At the LAK on r2SCAN geometries level, an O atom (neighbours In at 2.02 Å (which has 4 O), In at 2.10 Å (6 O), In at 2.12 Å (4 O); 3.11 Å from the defect) at an O vacancy (charge +1; the missing O was bonded to 3 In and 1 Ga; nearest metals In at 2.1 Å, In at 2.1 Å, Ga at 2.4 Å, In at 2.6 Å and In at 3.6 Å) in amorphous indium gallium oxide with an atomic In:Ga ratio of 3:1 (remark: a learned potential made the glass; it may ionize in a larger cell; this form is never the stable one in HSE06) shows a s-channel spin population in the atom's projector augmented-wave sphere of 0.005 electrons and an on-site p spin magnetisation within the PAW radius of 0.040 electrons.